Calculations on Ti4Ni3Ag5Al4 [P-43m] with vdW-DF2 yield a cell volume per atom of 16.3 Å3/atom.
Calculations on a (010) film of MnFe6Al5 (about 12 Å thick ({110} on the underlying cubic axes)) with DFT (LDA) yield a net spin moment of 0.51 μB per atom.